Substitutional Ir on the Si site in alpha-quartz silicon dioxide (spin-1 center in the -3 charge state, symmetry close to C1) was studied in HSE06 (remark: the ground state is unsure), where its net spin on all the Ir atoms equals 1.49 electrons, its net spin on all the O atoms equals 0.50 electrons and its net spin on all the Si atoms equals 0.01 electrons.
ZrO2, tetragonal, S.G. P42/nmc, cation sites 6.25% Y and 6.25% Nb (zero pressure, one Zr28Y2Nb2O64 SQS) was studied in HSE06 on r²SCAN+rVV10 geometries (remark: not checked against measurements), where its calculated band gap (counting any defect levels) equals 4.86 eV.
Within ωB97M-V//ωB97X-D3(BJ), the InH3⁻ + NH3 channel of dissociative attachment to InH3(NH3) in the gas phase (remark: not checked against measurements) is found to have a thermochemical threshold energy at 0 K of 0.20 eV.
A surface O atom (bonded to H and 2 Al, and to Al of the adsorbate; donating 2 H bonds to O; 0.1 Å above the adsorbate-free surface's top heavy atom) beside the adsorbed product of the step O-H* + AlMe2(OiPr) → O-AlMe(OiPr)* + CH4 on hydroxylated α-Al2O3(0001) slab carrying 15.3 bridging OH groups per square nanometer of surface (surface coverage 0.73 nm⁻²) was studied in r²SCAN ΔSCF on r²SCAN+rVV10 geometries (remark: its lab check passed, but had no case like this; the product may have lower forms), where its core-level O 1s binding energy (from the vacuum level of the adsorbate-free surface, calibrated to one measured line) equals 536.22 eV, its core-level O 1s binding-energy shift (relative to the substrate's own line) equals 1.98 eV, its initial-state part of the O 1s shift (relative to the substrate's own line) equals 1.37 eV and its final-state (screening) part of the O 1s shift (relative to the substrate's own line) equals 0.61 eV.